Calculations on Co6GaGe (space group P-6m2, No. 187) (double counting: fixed, bands: pbesol, kelvin: 600) with PBEsol+DMFT at 600 K with a fixed double counting yield a DMFT magnetic-ion character of the band-edge states (lesser of the two edge values, 0 if there is no gap or a broad band defines it) of 0.00 %.

Calculations on NiBTe3 (space group Pnnm) with r2SCAN+rVV10 yield a magnetic moment per atom of 0.0 μB/atom.